Na2PbHfTe4 (space group P2/m) by r2SCAN+rVV10 => minimum Hf–Te interatomic distance 2.89 Å, minimum Na–Te interatomic distance 3.12 Å, minimum Pb–Te interatomic distance 3.16 Å
LaSF (space group P63/mmc) by r2SCAN => m$_e$* in the ab plane 0.59 mₑ, electron m* (∥ c) 0.42 mₑ